Calculated properties

DFT-PBEsol predicts that CoRhNi10 in I4/mmm, No. 139 has a near-Fermi-level density of states (DOS, window half-width ≈ 0.4 eV) of 1.429 states/eV per atom, a spin polarisation in the vicinity of the Fermi level of -56.96 % and a largest single-site spin moment (m_max) of 1.752 Bohr magnetons.

DFT-PBEsol gives Ba2CuAuAs2 in C2/m (+2.25% shear strain between [010] and [100]) a near-Fermi-level density of states (DOS, window half-width ≈ 0.4 eV) of 0.187 states/eV per atom, a ΔE vs. the undeformed cell of 1.398 meV atom⁻¹ and a shear stress of 0.780 GPa.

OFR2 gives Ti3Mo5 in Pbam a near-Fermi-level density of states (DOS, window half-width ≈ 0.4 eV) of 0.939 states/eV per atom.

DFT-r2SCAN predicts that SrMn2N3 in Cmcm, No. 63 ((010)-plane biaxial strain: -0.75%) has a near-Fermi-level density of states (DOS, window half-width ≈ 0.4 eV) of 0.554 states/eV per atom, a ΔE vs. the undeformed cell of 1.327 meV atom⁻¹ and an average in-plane normal stress (+ tensile, − compressive) of -1.310 GPa.

vdW-DF-cx gives BaMgZnGa2 in I-4m2, No. 119 a near-Fermi-level density of states (DOS, window half-width ≈ 0.4 eV) of 0.471 states/eV per atom.

DFT-PBEsol predicts that Y5TiZn6 in Immm, No. 71 has a near-Fermi-level density of states (DOS, window half-width ≈ 0.4 eV) of 0.894 states/eV per atom, a shear modulus (VRH average) of 34.02 GPa, a VRH-averaged elastic modulus E of 88.27 GPa, a polycrystalline Poisson's ratio ν (Hill average) of 0.297, a polycrystalline longitudinal sound velocity of 4.439 km/s and a shear sound speed (polycrystalline) of 2.384 km/s.

DFT-PBEsol gives Pd4CuAgSn2 in P4/nmm, No. 129 a near-Fermi-level density of states (DOS, window half-width ≈ 0.4 eV) of 0.399 states/eV per atom.

DFT (LDA) predicts that Al6N3PAs2 in P3m1, No. 156 has a near-Fermi-level density of states (DOS, window half-width ≈ 0.4 eV) of 0.076 states/eV per atom.

DFT-r2SCAN predicts that Cr3Ge5Se2Te6 in Cm, No. 8 has a near-Fermi-level density of states (DOS, window half-width ≈ 0.4 eV) of 0.278 states/eV per atom, a spin polarisation in the vicinity of the Fermi level of 92.52 % and a largest single-site spin moment (m_max) of 3.535 Bohr magnetons.

DFT-HSE06 predicts that Au8Zn3 in C2/m, No. 12 has a near-Fermi-level density of states (DOS, window half-width ≈ 0.4 eV) of 0.222 states/eV per atom.

DFT (LDA) predicts that Al3B3N5As in Cm, No. 8 has a near-Fermi-level density of states (DOS, window half-width ≈ 0.4 eV) of 0.085 states/eV per atom.

DFT-HSE06 predicts that V2MoSe6 in P-1, No. 2 has a near-Fermi-level density of states (DOS, window half-width ≈ 0.4 eV) of 0.284 states/eV per atom.

DFT-r2SCAN gives SrCoNiP2 in F222, No. 22 (ordered, space group I-4m2) a near-Fermi-level density of states (DOS, window half-width ≈ 0.4 eV) of 0.536 states/eV per atom, a spin polarisation in the vicinity of the Fermi level of 4.26 % and a largest single-site spin moment (m_max) of 1.124 Bohr magnetons.

r²SCAN+SOC predicts that Au6Sn2Bi3Sb in Amm2, No. 38 (under uniaxial strain of +1.6% in the [001] direction) has a near-Fermi-level density of states (DOS, window half-width ≈ 0.4 eV) of 0.399 states/eV per atom.

TM gives ordered TiS0.8Se1.2 in C2/m, No. 12 (ordered, space group C2/m, 53% unlike pairs) a near-Fermi-level density of states (DOS, window half-width ≈ 0.4 eV) of 0.292 states/eV per atom.

HSE03 predicts that TaPt3Se8 in C2/m, No. 12 (under uniaxial strain of +0.8% in the [001] direction) has a near-Fermi-level density of states (DOS, window half-width ≈ 0.4 eV) of 0.226 states/eV per atom.

DFT-PBEsol gives Mn2Hg5Ga in Pbam, No. 55 (remark: not the ground state; doubtful: the cells may differ in a second way, such as a distortion that only some of them made, so their differences needn't come from the stated change) a near-Fermi-level density of states (DOS, window half-width ≈ 0.4 eV) of 0.585 states/eV per atom and a largest single-site spin moment (m_max) of 3.455 Bohr magnetons.

rev-vdW-DF2 predicts that VSn4S4Se6 in P3m1, No. 156 has a near-Fermi-level density of states (DOS, window half-width ≈ 0.4 eV) of 0.315 states/eV per atom, a spin polarisation in the vicinity of the Fermi level of 56.59 % and a largest single-site spin moment (m_max) of 1.409 Bohr magnetons.

DFT (LDA) gives LiNbIrAl in P-42m, No. 111 (+1.6% equibiaxial strain in (100), other strain components zero) a near-Fermi-level density of states (DOS, window half-width ≈ 0.4 eV) of 0.265 states/eV per atom.

DFT (LDA) gives MgMnSe2 in P4/mmm, No. 123 (remark: not the ground state) a near-Fermi-level density of states (DOS, window half-width ≈ 0.4 eV) of 0.397 states/eV per atom, a spin polarisation in the vicinity of the Fermi level of -15.52 %, a largest single-site spin moment (m_max) of 3.996 Bohr magnetons, a magnetocrystalline anisotropy energy (MAE, easy axis positive) of -0.014 meV atom⁻¹, an E_MCA/V (easy axis positive) of -0.125 MJ/m³ and a local orbital moment on the most magnetic species of 0.027 Bohr magnetons.

DFT-r2SCAN gives Ti3C2O in C2/m, No. 12 a near-Fermi-level density of states (DOS, window half-width ≈ 0.4 eV) of 0.332 states/eV per atom, a shear modulus (VRH average) of 175.3 GPa, a VRH-averaged elastic modulus E of 426.1 GPa, a polycrystalline Poisson's ratio ν (Hill average) of 0.215, a polycrystalline longitudinal sound velocity of 9.757 km/s and a shear sound speed (polycrystalline) of 5.879 km/s.

DFT-r2SCAN gives PtMn in P4/mmm (remark: doubtful: the run may have ended in a false, metastable or unconverged electronic or spin state) a near-Fermi-level density of states (DOS, window half-width ≈ 0.4 eV) of 0.338 states/eV per atom.

DFT-PBEsol predicts that VCrFe4Pt18 in I4/mmm, No. 139 (remark: not the ground state) has a near-Fermi-level density of states (DOS, window half-width ≈ 0.4 eV) of 1.114 states/eV per atom, a spin polarisation in the vicinity of the Fermi level of -13.64 % and a largest single-site spin moment (m_max) of 3.338 Bohr magnetons.

DFT-PBEsol gives ZrMnNi2 in Pmmm, No. 47 (remark: not the ground state) a near-Fermi-level density of states (DOS, window half-width ≈ 0.4 eV) of 0.998 states/eV per atom and a largest single-site spin moment (m_max) of 2.515 Bohr magnetons.